Calculated properties

crystal, symmetry, functional, result
Al1 Be1 Cl1 Na4 O12 Si4, I-4, r2SCAN meta-GGA, Bader volume averaged over Na sites 9.3 Å^3; Bader volume averaged over Be sites 1.4 Å^3; Bader volume averaged over Al sites 3.5 Å^3; Bader volume averaged over Si sites 2.8 Å^3; Bader volume averaged over O sites 18.8 Å^3; Bader volume averaged over Cl sites 46.0 Å^3
Al2 Ga7 Y3, Cmmm, r2SCAN meta-GGA, Bader volume averaged over Y sites 16.6 Å^3; Bader volume averaged over Ga sites 23.1 Å^3; Bader volume averaged over Al sites 12.0 Å^3
Ir1 Na2 O4 Sr1, I-4m2, r2SCAN meta-GGA, Bader volume averaged over Na sites 8.4 Å^3; Bader volume averaged over Sr sites 16.3 Å^3; Bader volume averaged over Ir sites 19.8 Å^3; Bader volume averaged over O sites 15.0 Å^3
Au1 La1 Se2 Sr1 Te1, Cmcm, r2SCAN+rVV10, Bader volume averaged over Sr sites 20.3 Å^3; Bader volume averaged over La sites 21.8 Å^3; Bader volume averaged over Au sites 25.0 Å^3; Bader volume averaged over Te sites 38.5 Å^3; Bader volume averaged over Se sites 35.2 Å^3
Ca2Pt2ZnIn3, Cm, r2SCAN meta-GGA, Bader volume averaged over Ca sites 14.1 Å^3; Bader volume averaged over Pt sites 27.6 Å^3; Bader volume averaged over Zn sites 18.2 Å^3; Bader volume averaged over In sites 24.2 Å^3
Cu3 Ni4 O12 Zn1, Im-3, r2SCAN+U, Bader volume averaged over Cu sites 8.5 Å^3; Bader volume averaged over Zn sites 9.5 Å^3; Bader volume averaged over Ni sites 6.9 Å^3; Bader volume averaged over O sites 9.8 Å^3
Ce1 Cs1 S5 Sc1, Cmcm, r2SCAN+rVV10, Bader volume averaged over Cs sites 35.0 Å^3; Bader volume averaged over Ce sites 17.5 Å^3; Bader volume averaged over Sc sites 10.2 Å^3; Bader volume averaged over S sites 28.7 Å^3
As1 La2 Li1 O6, C2/m, r2SCAN meta-GGA, Bader volume averaged over Li sites 2.8 Å^3; Bader volume averaged over La sites 17.2 Å^3; Bader volume averaged over As sites 5.6 Å^3; Bader volume averaged over O sites 11.9 Å^3
C14 CaAl2, P63/mmc, r2SCAN meta-GGA, Bader volume averaged over Ca sites 14.6 Å^3; Bader volume averaged over Al sites 24.6 Å^3
Pt3O4, Pm-3n, r2SCAN meta-GGA, Bader volume averaged over Pt sites 14.8 Å^3; Bader volume averaged over O sites 10.8 Å^3
Hf1 Rh2 Zr1, Amm2, r2SCAN meta-GGA, Bader volume averaged over Hf sites 13.8 Å^3; Bader volume averaged over Zr sites 13.6 Å^3; Bader volume averaged over Rh sites 21.8 Å^3
Cl3 N1 Pr4 S3, P63mc, r2SCAN meta-GGA, Bader volume averaged over Pr sites 19.5 Å^3; Bader volume averaged over N sites 14.8 Å^3; Bader volume averaged over S sites 27.8 Å^3; Bader volume averaged over Cl sites 29.7 Å^3
Ba1 Cu1 O5 Y2, Pnma, r2SCAN+U, Bader volume averaged over Ba sites 22.7 Å^3; Bader volume averaged over Y sites 12.0 Å^3; Bader volume averaged over Cu sites 9.8 Å^3; Bader volume averaged over O sites 13.3 Å^3
Au4 Ga1 Sn3 Sr2, P-4m2, r2SCAN meta-GGA, Bader volume averaged over Sr sites 20.1 Å^3; Bader volume averaged over Au sites 27.9 Å^3; Bader volume averaged over Ga sites 19.1 Å^3; Bader volume averaged over Sn sites 23.7 Å^3
S2 Sn1, R-3m, r2SCAN+rVV10, Bader volume averaged over Sn sites 14.3 Å^3; Bader volume averaged over S sites 30.1 Å^3
Sr2MgCu4Ga3, P-4m2, r2SCAN meta-GGA, Bader volume averaged over Sr sites 18.8 Å^3; Bader volume averaged over Mg sites 7.9 Å^3; Bader volume averaged over Cu sites 21.0 Å^3; Bader volume averaged over Ga sites 21.6 Å^3
Ca1 O4 Rh2, Pnma, r2SCAN meta-GGA, Bader volume averaged over Ca sites 10.7 Å^3; Bader volume averaged over Rh sites 11.9 Å^3; Bader volume averaged over O sites 10.3 Å^3
Au2 Ca2 Ga3 In1, Cm, r2SCAN meta-GGA, Bader volume averaged over Ca sites 13.8 Å^3; Bader volume averaged over Au sites 27.1 Å^3; Bader volume averaged over In sites 24.2 Å^3; Bader volume averaged over Ga sites 19.6 Å^3
H2 I2 Th1, R-3m, r2SCAN+rVV10, Bader volume averaged over Th sites 20.0 Å^3; Bader volume averaged over H sites 6.5 Å^3; Bader volume averaged over I sites 42.3 Å^3
Hg1 P2, R3m, r2SCAN+rVV10, Bader volume averaged over Hg sites 28.8 Å^3; Bader volume averaged over P sites 19.7 Å^3
Ba5 Sn2, C2/c, r2SCAN meta-GGA, Bader volume averaged over Ba sites 38.6 Å^3; Bader volume averaged over Sn sites 66.4 Å^3
In1 La1 Y1, P63/mmc, r2SCAN meta-GGA, Bader volume averaged over La sites 28.7 Å^3; Bader volume averaged over Y sites 20.7 Å^3; Bader volume averaged over In sites 42.7 Å^3
Au1 Ce1 K1 S3, Cmcm, r2SCAN+rVV10, Bader volume averaged over K sites 20.7 Å^3; Bader volume averaged over Ce sites 18.1 Å^3; Bader volume averaged over Au sites 22.7 Å^3; Bader volume averaged over S sites 28.5 Å^3
LaNi2Ga2, P4/nmm, r2SCAN meta-GGA, Bader volume averaged over La sites 21.1 Å^3; Bader volume averaged over Ni sites 16.1 Å^3; Bader volume averaged over Ga sites 16.6 Å^3